Calculated properties

YSc6InN8 (Pmm2), +0.75% biaxial strain in the (001) plane / MACE-MPA-0 (machine-learned potential) / strain energy 1.798 meV atom⁻¹ / mean biaxial stress (tension positive) 3.151 GPa
cubic InAu2Sn (F-43m, No. 216), on the lattice of AgAu2Sn / PBE / average nearest-neighbor distance 2.952 Å / ⟨d⟩ from the In site to its 8 NNs 2.952 Å
trigonal W2MoO9 (P-3m1, No. 164), +2.4% biaxial strain in the (0001) plane / PBE / lattice parameter a 5.544 Å / c-axis lattice parameter 6.448 Å / density 5.879 g/cc / average nearest-neighbor distance 1.926 Å / shortest center-to-vertex distance in the W coordination polyhedron 1.930 Å / maximum first-shell bond length around tungsten 1.930 Å
1T-VS2 (P-3m1), on the lattice of VSe2 / LDA (remark: doubtful) / magnetization M 0.01 Bohr magnetons per atom